With DFT (r2SCAN), we obtain for polar orthorhombic Hf$_{0.5}$Zr$_{0.5}$O$_{2}$ (space group Pca2₁) (ε = 0% (biaxial), (101) film, Hf$_{16}$Zr$_{16}$O$_{64}$ SQS supercell, uniform P reversal, spacer and polar layers trading places) (remark: not checked against measurements; another path to the same state is lower) a ferroelectric switching energy barrier of 55.8 meV per formula unit.